Ru (elemental ruthenium) [P63/mmc], stretched along [10-10], otherwise unconstrained by r2SCAN => shortest Ru-Ru distance (among the unstrained crystal's neighbours, at the highest stress) 2.61 Å, longest Ru-Ru distance (among the unstrained crystal's neighbours, at the highest stress) 3.00 Å
Ru_Al substitution at the Σ3 (111)[1-10] STGB in CsCl-type RuAl, with 3.24 solute atoms per square nanometre by r2SCAN => shortest Ru-Ru distance 2.64 Å, shortest Ru-Al distance 3.06 Å, Bader charge of the Ru solute -0.04 e, expansion normal to the boundary, relative to the clean one 0.10 Å